{"formula": "Zn2InSn2", "sg": "I4/mmm, no. 139", "xc": "hybrid DFT (HSE06)", "lowest optical phonon at the zone centre (negative if imaginary) [cm⁻¹]": 46.31}
{"formula": "Sn7S6Se", "sg": "R-3", "case": "+0.75% biaxial strain in the (11-20) plane", "xc": "DFT (PBEsol)", "volume [Å³ per atom]": 24.2}
{"formula": "RbErS2", "sg": "P63/mmc", "case": "on the lattice of CsErS2", "xc": "DFT (PBEsol)", "largest spin moment on one atom [μB]": 2.777}
{"formula": "Nb2MoO8", "sg": "Cmm2, no. 35", "case": "-1.2% uniaxial strain along [010]", "xc": "DFT (r2SCAN)", "volume [Å³ per atom]": 13.9}
{"formula": "NiCuIn2", "sg": "P-6m2, no. 187", "xc": "DFT (PBEsol)", "density of states within about 0.2 eV of the Fermi level [states/eV per atom]": 0.515}
{"formula": "cubic perovskite CsCdF3", "sg": "Pm-3m", "xc": "DFT (PBEsol)", "median energy of the optical transitions [eV]": 12.55}
{"formula": "Zr2Al3", "sg": "Fdd2, no. 43", "case": "-2% biaxial strain in the (001) plane", "xc": "DFT (r2SCAN)", "reflectance at 589 nm [%]": 50.79, "refractive index at 589 nm": 3.459, "extinction coefficient at 589 nm": 2.869, "refractive index at 193 nm": 1.740, "extinction coefficient at 193 nm": 2.681}
{"formula": "Co2Sn3", "sg": "R-3c, no. 167", "xc": "PBEsol+DMFT", "computed band gap [eV]": 0.00}